First-principles data

We ran r2SCAN on a (010)-oriented molybdenum diphosphide surface in Cmc2_1 (22.5 Å film) (remark: doubtful: it includes the strain energy of another functional's geometry) and found that its surface formation energy is 1.36 J/m^2.

We ran WC on a neutral Li interstitial (Li_i) in calcite calcium carbonate (40-atom cell, from the pure elements) (remark: doubtful: it includes the strain energy of another functional's geometry) and found that its formation energy E_f is 0.78 eV.

We ran r²SCAN+rVV10 on As-site Sb (Sb_As) in palladium diarsenide in Pa-3 (1 in 16) and found that its density of states within about 0.4 eV of the Fermi energy is 0.221 states/eV per atom.

When the neutral Cu vacancy (V_Cu) (site 2 of 2) in enargite-type copper thiophosphate (32-atom cell) is calculated with r²SCAN+rVV10, the calculated maximum gap around the Fermi energy is 1.497 eV and the calculated electronic gap between occupied and empty levels is 0.000 eV.

When a (11-20)-oriented HfOTe surface in P3m1 (8.8 Å film) is calculated with r2SCAN, the IP is 5.76 eV.

When the (0001) surface of WSn2 in P6222 (10.0 Å film) is calculated with PBE, the surface formation energy is 0.85 J/m^2.

We ran r2SCAN on a 2D sheet of orthorhombic palladium disulfide in Pbca (2 layers) and found that its IP is 5.32 eV.

When a (100)-oriented TiBrCl surface in P4/nmm (11.5 Å film) is calculated with HSEsol, the magnetic moment is 0.67 μ_B/atom.